Calculated properties

DFT (r2SCAN) predicts that an In atom (bonded to 5 O; 3.51 Å from the defect) at an O vacancy holding one H (charge +1; as H on metal; the missing O was bonded to 3 In and 1 Ga; nearest metals Ga at 1.8 Å, In at 2.2 Å, In at 2.3 Å, In at 2.8 Å and Ga at 3.4 Å) in amorphous indium gallium oxide with an atomic In:Ga ratio of 3:1 (remark: such values missed their lab check, which had only other elements; a learned potential made the glass) has a C_Q (e²qQ/h) of ¹¹⁵In of 173 MHz and an electric field gradient asymmetry parameter of 0.61.
r²SCAN with semicore states predicts that an In atom (bonded to 5 O at 2.08 to 2.26 Å) in amorphous indium gallium oxide with an atomic In:Ga ratio of 2:1 (quenched structure 6, no defects) (remark: such values missed their lab check, which had only other elements; a learned potential made the glass; the sign means little, as η is near 1) has a C_Q (e²qQ/h) of ¹¹⁵In of 203 MHz.
HSE06 on r²SCAN geometries gives an In atom (bonded to 6 O; 3.69 Å from the defect) at interstitial H (charge -1; as a hydroxyl; nearest metals In at 2.4 Å, In at 2.7 Å, In at 2.7 Å, In at 3.0 Å and Ga at 3.2 Å) in amorphous In-Ga-Zn oxide (In:Ga:Zn = 3:1:1) (remark: such values missed their lab check, which had only other elements; a learned potential made the glass; the structure isn't a minimum in HSE06; it may ionize in a larger cell; metals trap two of the electrons, and in HSE06 such forms are almost never as stable as charge +1) a C_Q (e²qQ/h) of ¹¹⁵In of 291 MHz.
DFT (r2SCAN) predicts that an In atom (with a share of the trapped electrons; neighbours O at 2.17, 2.29, 2.31 and 2.34 Å; nearest metal Ga at 2.60 Å; 3.25 Å from the defect) at interstitial H (charge -1; as a hydroxyl; nearest metals Ga at 2.4 Å, Ga at 2.5 Å, Ga at 2.6 Å, Ga at 2.6 Å and In at 2.8 Å) in amorphous In-Ga oxide (In:Ga = 1:2) (remark: such values missed their lab check, which had only other elements; a learned potential made the glass; metals trap two of the electrons, and in HSE06 such forms are almost never as stable as charge +1; includes a lasting rearrangement of the glass) has a C_Q (e²qQ/h) of ¹¹⁵In of -321 MHz and an electric field gradient asymmetry parameter of 0.84.
HSE06 on r²SCAN geometries predicts that an In atom (with a share of the trapped electrons; neighbours O at 2.13, 2.25 and 2.27 Å; nearest metal Zn at 3.07 Å; 2.42 Å from the defect) at interstitial H (charge -1; as a hydroxyl; nearest metals In at 2.4 Å, Zn at 2.5 Å, Zn at 2.5 Å, In at 2.6 Å and Zn at 3.4 Å) in amorphous In-Zn oxide (In:Zn = 1:2) (remark: such values missed their lab check, which had only other elements; a learned potential made the glass; it may ionize in a larger cell; metals trap two of the electrons, and in HSE06 such forms are almost never as stable as charge +1) has a C_Q (e²qQ/h) of ¹¹⁵In of -308 MHz and an electric field gradient asymmetry parameter of 0.43.
HSE06 on r²SCAN geometries gives an In atom (bonded to 5 O; 3.83 Å from the defect) at interstitial H (charge -1; as H on metal; nearest metals In at 1.8 Å, In at 1.9 Å, In at 3.0 Å, In at 3.4 Å and Zn at 3.7 Å) in amorphous indium zinc oxide with an atomic In:Zn ratio of 2:1 (remark: such values missed their lab check, which had only other elements; a learned potential made the glass; usually not the lowest form at this charge; includes a lasting rearrangement of the glass) a C_Q (e²qQ/h) of ¹¹⁵In of -202 MHz.
r²SCAN with semicore states gives an In atom (bonded to 5 O at 2.08 to 2.31 Å) in a-InGaZnO (In:Ga:Zn = 2:3:1) (quenched structure 8, no defects) (remark: such values missed their lab check, which had only other elements; a learned potential made the glass) a C_Q (e²qQ/h) of ¹¹⁵In of -206 MHz.
LAK on r²SCAN geometries gives an In atom (bonded to 6 O at 2.09 to 2.32 Å) in amorphous In2O3 (defect-free, quenched sample 5) (remark: such values missed their lab check, which had only other elements; a learned potential made the glass) a C_Q (e²qQ/h) of ¹¹⁵In of 81 MHz.